Computed values

- Zr₄CAs₄ in #139, (100) surface, 9.3 Å slab: GGA-PBEsol E_vac − E_VBM 4.5 eV
- HfZrSe4 in C2/m, sheet, 2 layers: PBE+D3(BJ) E_vac − E_VBM 5.5 eV
- Sn₂SSe in #26, freestanding sheet, 2-layer stack: rev-vdW-DF2 (remark: doubtful) E_vac − E_VBM 4.6 eV
- indium gallium antimonide InGaSb₂ in #156, (112̄0) surface, 6.8 Å slab: GGA-PBE E_vac − E_VBM 4.9 eV
- ruthenium ditelluride in #205, (001) surface, 12.8 Å slab: r2SCAN+rVV10 E_vac − E_VBM 5.1 eV
- indium gallium aluminum antimonide InGa₂Al₂Sb₅ in #160, (112̄0) surface, 4.4 Å slab: PBE+D3(BJ) E_vac − E_VBM 4.9 eV
- GaInAsSb in #160, (112̄0) surface, 8.8 Å slab: GGA-PBE E_vac − E_VBM 4.7 eV
- Ga₂NP in #156, (112̄0) surface, 7.0 Å slab: r2SCAN+D4 E_vac − E_VBM 5.5 eV
- zirconium tin sulfide ZrSnS₄ in #10, freestanding sheet, 1L: r2SCANh E_vac − E_VBM 7.2 eV
- scandium copper gallium oxide ScCu₂GaO₄ in #164, (112̄0) surface, 7.7 Å slab: LDA E_vac − E_VBM 4.7 eV
- hafnia, (001) thin film, thickness ≈ 8 Å, Se substituted for the outermost O: r²SCAN E_vac − E_VBM 6.1 eV
- PbCO3, (010) film, about 8 Å thick, with Se for the outermost O: WC E_vac − E_VBM 5.1 eV
- ZnCdNBr in #160, (112̄0) surface, 3.5 Å slab: revPBE+D3(BJ) E_vac − E_VBM 4.2 eV
- platinum(IV) sulfide in #164, freestanding sheet, 2-layer stack: LDA E_vac − E_VBM 5.6 eV
- Cs₂O₆BrCl in #8, (010) surface, 9.6 Å slab: GGA-PBEsol E_vac − E_VBM 6.5 eV
- 2H-lead(II) iodide in #164, freestanding sheet, 3-layer stack: PBE0@PBE E_vac − E_VBM 7.1 eV